DFT results

1. trigonal ordered Mg₀.₂₅Cd₀.₂₅Zn₀.₅Te (#156): PET-MAD-S 1.6 (machine-learned potential) volume 31.4 Å3/atom
2. tetragonal Sc₂TiRh₅B₂ (#127), selenium atom occupying a boron lattice site, substituted fraction x = 1/8: DFT (r2SCAN) average DOS within approximately ±0.4 eV of the Fermi level 0.316 states/eV per atom
3. rhombohedral Sb₂Se₂Te (#166), vanadium atom occupying an antimony lattice site, substituted fraction x = 1/14: BEEF-vdW M_tot per cell 2 μB, largest atomic spin magnetic moment 2.092 μB
4. orthorhombic SrZnO₂ (strontium zinc oxide) (#33), (100) face, 9.4 Å slab: PBEsol+U (remark: doubtful: it includes the strain energy of another functional's geometry) surface energy γ 0.72 J/m²
5. rhombohedral La₂FeZnO₆ (#148): DFT (r2SCAN) largest atomic spin magnetic moment 3.442 μB
6. B20 PtAl (P213), Co substituting for Pt, 1 in 32: DFT (PBEsol) (remark: doubtful) average DOS within approximately ±0.4 eV of the Fermi level 0.246 states/eV per atom
7. hexagonal Ni₆Ge₂Si(101̄0) surface (#189), 11.1 Å slab: optPBE-vdW (remark: doubtful: it includes the strain energy of another functional's geometry) surface energy γ 1.66 J/m²
8. hexagonal VCu₂(101̄0) surface (#191), 7.2 Å slab: DFT (PBEsol) surface energy γ 2.62 J/m²